{"formula": "Zn₂VN₃", "sg": "Cmc2₁", "xc": "r²SCAN", "√⟨u_a²⟩ of N at 298 K [Å]": 0.073, "RMS atomic displacement (N, b axis, 298 K) [Å]": 0.073, "root mean square atomic displacement (N, ∥ c, 298 K) [Å]": 0.076}
{"formula": "ordered W₀.₇₅Mo₀.₂₅Te₀.₅Se₁.₅", "sg": "P6̄m2", "xc": "r2SCAN+rVV10", "phonon cut-off frequency ν_max [1/cm]": 305, "arithmetic mean of the phonon frequencies [1/cm]": 181, "θD (from mean phonon frequency) [K]": 348, "largest gap in the vibrational density of states (VDOS) [1/cm]": 0, "energy of zero-point lattice vibrations [meV/atom]": 33.7, "specific heat capacity at constant volume cV (T = 298 K) [kJ/(kg K)]": 0.202}
{"formula": "BaSrZnAs₂", "sg": "Cmc2₁", "xc": "r2SCAN and r2SCAN+rVV10", "static dielectric constant κ": 17.3}
{"formula": "Gd7O12", "sg": "R-3", "case": "at 300 K", "xc": "r²SCAN", "remark": "metallic, and in good metals electrons carry most of the heat; the lattice part leaves out scattering by electrons, so may be too high", "phononic part of the thermal conductivity for heat flow along the crystallographic a axis [W/mK]": 3.2, "κph ∥ b [W/mK]": 3.2, "κL along c [W/mK]": 3.3}
{"formula": "CuFeAlO₄", "sg": "P4₁22", "case": "for T = 600 K", "xc": "r2SCAN+U", "phonon frequency at which cumulative κ_lat reaches 50% of the total [1/cm]": 58, "phonon frequency at which cumulative κ_lat reaches 90% of the total [1/cm]": 234}
{"formula": "Cs₂Cu₃HfF₁₂", "sg": "R3̄m", "xc": "r2SCAN and HSE06", "strongest IR peak position [1/cm]": 540, "intensity of the strongest IR band [km/mol]": 1026, "ΣI_IR [km/mol]": 3873, "highest polar LO phonon frequency [1/cm]": 595}
{"formula": "scheelite-type SmAsO₄", "case": "for T = 300 K", "xc": "r²SCAN", "phonon frequency at which cumulative κ_lat reaches 50% of the total [1/cm]": 67, "phonon frequency at which cumulative κ_lat reaches 90% of the total [1/cm]": 192}
{"formula": "Y₂GaSbO₇", "sg": "Imma", "case": "for T = 300 K", "xc": "r²SCAN", "phonon frequency at which cumulative κ_lat reaches 50% of the total [1/cm]": 67, "phonon frequency at which cumulative κ_lat reaches 90% of the total [1/cm]": 254}
{"formula": "ordered Sr₀.₅Ca₀.₅ZnF₄", "sg": "I4̄", "xc": "r²SCAN", "remark": "signs depend on the cell's orientation", "piezoelectric matrix element e14 (stress-charge form) [C/m2]": -0.08, "piezoelectric matrix element e15 (stress-charge form) [C/m2]": -0.17, "piezoelectric matrix element e31 (stress-charge form) [C/m2]": -0.05, "piezoelectric matrix element e36 (stress-charge form) [C/m2]": -0.07}
{"formula": "TlPrTe₂", "sg": "R3̄m", "xc": "HSE", "conductivity-to-relaxation-time ratio (undoped, a direction, 600 K) [×10¹⁸ per Ω m s]": 0.00068, "conductivity-to-relaxation-time ratio (undoped, a direction, 900 K) [×10¹⁸ per Ω m s]": 0.026, "σcc/τ at zero doping and T = 600 K [×10¹⁸ per Ω m s]": 0.00055, "σcc/τ at zero doping and T = 900 K [×10¹⁸ per Ω m s]": 0.021}
{"formula": "cubic ZrV₂O₇", "sg": "Pa3̄", "case": "n-type carriers", "xc": "HSE06 + SOC", "maximum power factor per unit relaxation time (PF/τ) at 300 K [×10¹⁰ W/(m K² s)]": 11, "maximum power factor per unit relaxation time (PF/τ) at 600 K [×10¹⁰ W/(m K² s)]": 28, "maximum power factor per unit relaxation time (PF/τ) at 900 K [×10¹⁰ W/(m K² s)]": 41}
{"formula": "Ba₂NF", "sg": "R3̄m", "case": "p-type conduction", "xc": "HSE06 + SOC", "thermopower S with 1e+18 carriers/cm³ at 600 K [μV K⁻¹]": 847, "thermopower S with 1e+19 carriers/cm³ at 600 K [μV K⁻¹]": 649, "thermopower S with 1e+20 carriers/cm³ at 600 K [μV K⁻¹]": 450, "thermopower S with 1e+21 carriers/cm³ at 600 K [μV K⁻¹]": 252}